Computed values

r²SCAN run on face-centred cubic iridium (110) with 15.1 × 10¹⁸ oxygen atoms per m², deposited randomly and annealed, ensemble average over 2 supercells, each 125 Å² in surface area finished: mean Ir-O nearest-neighbour distance for bonds between added atoms and the substrate = 1.99 Å
TASK on r2SCAN geometries run on GaAs (F-43m) with C on 1.56% of the As sites (3.4×10²⁰ cm⁻³), periodic array of neutral dopants, at the undoped r2SCAN lattice, no spin-orbit coupling (remark: the same calculation in HSE06 missed its lab check) finished: increase in the optical gap ΔEg,opt (undoped host, rigid bands, equal hole density) = 0.284 eV, optical mass m_opt of the pristine host in the rigid-band approximation (RBA) at equivalent hole doping = 0.385 mₑ, ħω_p (unscreened, undoped host in the RBA, equal hole density) = 1.11 eV
GGA-PBEsol run on Mo [Im-3m], step along [010] on the (100) surface, unreconstructed, one layer high, from the vicinal (501) surface with terraces 7.8 Å wide, mean over the Mo atoms with 13 neighbours within 3.25 Å finished: outward displacement from the bulk position normal to the vicinal surface = 0.04 Å, mean bond-length relaxation (d − d_bulk)/d_bulk = -0.6 %, centroid of the occupied d-projected DOS with respect to EF = -2.83 eV
rev-vdW-DF2//r2SCAN+rVV10 run on otherwise clean Si(001)-2×1, with one Ga atom in the nearest like top site that isn't bonded to the site, reaction Cl* + H* → HCl(g) (recombinative desorption) at the two atoms of one dimer (Si-Cl and Si-H), 2.36 nm² cell (remark: r2SCAN+rVV10 missed its lab check on barriers; a lower path may exist; no saddle was found) finished: Ea = 2.67 eV
ωB97M-V//ωB97X-D3(BJ) run on gas-phase dissociation ZrCl2(OiPr) → ZrCl2 + OiPr (remark: not checked against measurements) finished: energy required to break the bond at T = 0 K = 5.34 eV
r2SCAN + harmonic transition-state theory run on a regular Al-O bond near the interface of Al2O3 on As-terminated In0.5Ga0.5As(001), 1.0 Å into the amorphous Al2O3 from interface 1, the upper As-terminated (001) face of In0.5Ga0.5As against Al2O3, total charge 0, reaction: Al-O + H2 → Al-H + H-O (remark: one path at one site in one model; the bonds that change differ from those named; only H's modes are counted; no tunnelling; not checked against measurements) finished: kf,H/kf,D at 125 °C = 1.5, kf,H/kf,D at 400 °C = 1.7, deuterium kinetic isotope effect (kH/kD) for the backward reaction at 125 °C = 2.6, deuterium kinetic isotope effect (kH/kD) for the backward reaction at 400 °C = 2.0
r²SCAN run on non-crystalline Ga-Zn oxide of metal composition Ga:Zn = 1:5, Zn atom (bonded to 4 O; 2.58 Å from the defect) at interstitial H (charge -1; as a hydroxyl; nearest metals Zn at 2.3 Å, Zn at 2.4 Å, Ga at 2.5 Å, Zn at 2.5 Å and Zn at 2.6 Å) (remark: not checked against measurements; a learned potential made the glass; it may ionize in a larger cell; metals trap two of the electrons, and in HSE06 such forms are almost never as stable as charge +1; includes a lasting rearrangement of the glass; without the cell's charged background, about 0.2 eV higher per unit of positive charge; with the core hole its sign may differ) finished: initial-state Zn 1s core-level binding energy shift relative to the Zn average in the defect-free film = 0.41 eV, initial-state contribution to the Zn 1s binding energy shift, referenced to the same atom with no defect present = 0.09 eV
ωB97M(2)//PBE0-D3(BJ) run on gas-phase reaction BCl2(OEt) → BCl(OEt) + Cl (remark: not checked against measurements) finished: bond dissociation energy at 298 K (as an enthalpy) = 503.9 kJ mol⁻¹
r²SCAN run on hexagonal La2O3 [#164], Mn at the La position, total magnetization (μB): 3 for q = +1, 4 for q = 0, metastable minimum for q = 0 (remark: one charge is never the lowest (negative U); such barriers missed their lab check, and real ones can be far lower) finished: Eb (Marcus), electron capture, q = +1 = 0.35 eV
r2SCAN+rVV10 run on InMe3 adsorbed on dried amorphous SiO2, with strained, exposed Si and 1.4 free OH per nm², coverage 0.69 per nm², reacted: split into InC2H6 (on O) and CH3 (on Si), 1 In-C bond opened (remark: this method missed its lab check; one small patch, and a learned potential made the glass; the surface is metastable, as it has a lower form; other products may be lower) finished: reactive adsorption energy from the gas (negative if exothermic) = -3.18 eV
r2SCAN+rVV10 run on a free-standing (101) film of 3 cation layers cut from non-polar orthorhombic (Pbcn) ZrO2, indexed on a 5.0 × 5.6 × 5.2 Å cell, bare (remark: not checked against measurements; the Pbcn crystal isn't quite a minimum; the film left that phase as it relaxed, and what it became depends on the search) finished: mean d(M–O_2c) on the higher-E_vac face = 1.99 Å, Bader charge averaged over O atoms bound to 2 cations on the face of higher vacuum level = -1.27 e
GGA-PBEsol run on polar orthorhombic (Pca21) ZrO2 with Sr on 3.12% of the cation sites and compensating vacancies on 1.56% of the O sites, (001) film at -1% biaxial strain, one quasi-random Zr31SrO63 cell, single domain, axis 1 the long one and 3 along the polarization as counted from fluorite (remark: not checked against measurements) finished: effective thin-film piezoelectric coefficient d33,f (substrate-clamped, along the surface normal) = -3.36 pm/V
optB88-vdW//rev-vdW-DF2 run on dissociation of adsorbed SiHBr3 into SiBr3* and H* on Si-terminated Mo3Si(110) (remark: not checked against measurements) finished: reaction energy with each species adsorbed separately = -1.09 eV
GGA-PBEsol run on Hf5Ir3 [P63/mcm], r2SCAN structure finished: Fermi velocity averaged over the Fermi surface = 2.52 ×10⁵ m/s
PBEsol (partly with r2SCAN force constants) + T-matrix and Boltzmann transport run on C [Fd-3m], Li on C's site, charge +1, 2 unpaired electrons, Li relaxed off the site, no free-carrier scattering, 1e20 defects/cm³, 300 K, relaxation-time approximation (remark: the same calculation in r2SCAN missed its lab check on dopants that give free carriers; leaves out scattering by the defect's spin or reorientation; from a small supercell, whose images affect the defect strongly; rough, as a distortion around the defect is nearly unstable) finished: frequency below which phonons contribute 50% of κL = 5.3 THz, phonon mean free path (MFP) at which cumulative κ reaches 50% of the total = 1600 nm
r2SCAN+rVV10 run on anatase TiO2 (101) (bulk I41/amd, free-standing slab, 4 cation layers), 2 by 1 cell, each surface having taken up 2 HF for every 39 Å² (remark: the same calculation in HSE06 missed its lab check; sensitive to the arrangement of H; the k-mesh can miss a band edge) finished: ionization energy (IE) from the bulk VBM to the mean vacuum level of the two faces = 7.85 eV
r2SCAN+rVV10 run on Cl-passivated Si(111) (one Cl per top Si atom) in which 0.9 Cl/nm² have been swapped for F, reaction Cl(surface) + HF(g) → F(surface) + HCl(g), cell area 1.15 nm² (remark: this method missed its lab check on metals) finished: avg. reaction energy, zero to current coverage = -0.18 eV
PBE0-D3(BJ)/SMD//B3LYP-D4 run on aqueous-phase hydrolysis of the Ga-As linkage by H3O⁺ in the Ga(OH)2(H2O)-AsH2 cluster representing GaAs, 1 further explicit water, etchant at 1 mol/L, hydrolysis (remark: this method missed its lab check; includes the metal's uptake of water; the metal may hold too few waters; with so few waters the separated reactants lie too high, so the etchant seems too reactive) finished: complexation free energy at 25 °C (reactant complex minus separated reactants) = -26.6 kJ mol⁻¹, Gibbs free energy of the first transition state (H transfer) relative to the separated reactants at 25 °C = 35.1 kJ mol⁻¹, free energy of the intermediate with respect to the isolated reactants at 25 °C (bond unbroken, no new group on the metal center except water) = -4.9 kJ mol⁻¹, ΔG of the product complex vs. separated reactants (25 °C) = 6.8 kJ mol⁻¹
RPBE + defect scattering theory run on ZrSi2 [#63], native Zr interstitial (remark: not checked against measurements; a host atom left its site as it relaxed) finished: direction-averaged residual resistivity per atomic percent in the dilute limit = 62.5 μΩ cm per at.%
PBE0-D3(BJ)/SMD//B3LYP-D4 with 12 explicit outer waters run on the aqueous half-reaction [Cu(C2H4NO2)2(H2O)] + e⁻ ⇌ [Cu(C2H4NO2)2]⁻ + H2O, ligand, in any protonation state: glycinate (remark: the method's mean absolute error on like measurements is 0.19 V) finished: standard electrode potential vs SHE = -0.18 V
rev-vdW-DF2 run on decomposition of surface-bound CH3C(NH)NH2 to surface-bound CH3C(N)NH2 and hydrogen adatom on Co(0001) (remark: not checked against measurements) finished: reaction energy with each species adsorbed separately = -0.58 eV
rev-vdW-DF2//r2SCAN+rVV10 run on initially bare Cu(100), after adsorbing 11.8 Br per nm², removal of one surface atom as CuBr2(g), 1.01 nm² cell (remark: not checked against measurements; a rebuilt layer, which a real surface needn't reach; an upper bound) finished: lowest removal energy found among the sites, with any ligands supplied by the surface = 1.66 eV
DD-PBE0 run on F on O's site in amorphous In-Ga-Zn oxide (In:Ga:Zn = 1:1:4), at an O site originally bonded to Ga at 1.82 Å, Zn at 1.90 Å, Zn at 1.94 Å (remark: a learned potential made the glass; not checked against measurements; one site in one model) finished: energy of the oxygen vacancy filling reaction with half a molecule of F2 (defect charge 0 unfilled and +1 filled, Fermi level at the conduction band minimum, negative if favoured) = -3.73 eV, energy of the oxygen vacancy filling reaction with half a molecule of F2 (defect charge +2 unfilled and +1 filled, Fermi level at the conduction band minimum, negative if favoured) = -5.10 eV
CCSD(T)//ωB97X-D3(BJ) run on dissociation of GaF2(NH2) into GaF(NH2) and F in the gas phase (remark: not checked against measurements) finished: energy required to break the bond at T = 0 K = 5.51 eV
RPBE run on Nb [#229], Cu solute–vacancy exchange jump into a neighboring Nb site, jump vector (0.5, 0.5, 0.5) in fractional coordinates, jump length 2.86 Å (remark: not checked against measurements) finished: saddle-point energy relative to the initial state = 0.78 eV
LAK + Boltzmann transport with a constant mean free path run on C14 Laves phase YRe2, crystal structure from r2SCAN (remark: not checked against measurements) finished: three-axis average of the transverse orbital MR at a field-mean free path product of 100 T nm = 2.0 %, three-axis average of the transverse orbital MR at a field-mean free path product of 1000 T nm = 47 %, relative resistivity change from orbital motion in a longitudinal magnetic field, averaged over three axes at Bℓ = 100 T nm = 0.86 %, relative resistivity change from orbital motion in a longitudinal magnetic field, averaged over three axes at Bℓ = 1000 T nm = 11 %
RPBE run on asymmetric 48.2° grain boundary (5 -7 1)/(-1 -1 1) (Σ15) in fluorite AuAl2 (remark: not checked against measurements) finished: grain-boundary energy γGB = 0.76 J/m²
CCSD(T) with measured sublimation enthalpies run on the reaction Rh(CH2CHCH2)3(g) + 6 chd(g) → Rh(s) + 6 C6H6(g) + 3 CH3CHCH2(g) + 9/2 H2(g), chd: 1,3-cyclohexadiene finished: 298 K reaction enthalpy = -3.28 eV
ωB97M-V//ωB97X-D3(BJ) run on the gas-phase dissociation TiCl3(OH)⁺ → TiCl2(OH)⁺ + Cl (remark: not checked against measurements) finished: dissociation energy at 0 K = 1.44 eV
r2SCAN with HSE06 band edges run on 4H-SiC [P63mc], interstitial Ta, with the pure elements as reservoirs (remark: a lower state may be missing; not checked against measurements) finished: defect formation energy E^f for a mid-gap Fermi level = 9.50 eV, favored charge state for the Fermi level at the gap center = 2 e
GGA-PBEsol run on TiSi2 [#70], N at an interstitial site, a < b < c axis setting (remark: not checked against measurements) finished: ΔEf relative to the most stable N site (Ti-rich limit set by E_f = 0 for a native defect) = 0.00 eV, ΔEf relative to the most stable N site (Si-rich limit set by E_f = 0 for a native defect) = 0.00 eV, relative formation energy of N (most stable site = 0) at chemical potentials midway between the two limits = 0.00 eV
HSE06 on r2SCAN geometries run on non-crystalline In-Zn oxide of metal composition In:Zn = 1:1, In atom (neighbours O at 2.05, 2.07, 2.09 and 2.13 Å; nearest metal In at 3.11 Å; 2.18 Å from the defect) at an O vacancy (charge +1; the missing O was bonded to 3 In; nearest metals In at 2.2 Å, In at 2.2 Å, In at 2.4 Å, Zn at 3.2 Å and Zn at 3.4 Å) (remark: a learned potential made the glass; it may ionize in a larger cell; this form is never the stable one in HSE06) finished: local s spin magnetization inside the PAW sphere = 0.045 electrons, spin-up minus spin-down p occupancy of the atom's PAW sphere = 0.030 electrons, d component of the site-projected spin magnetisation (PAW sphere) = 0.013 electrons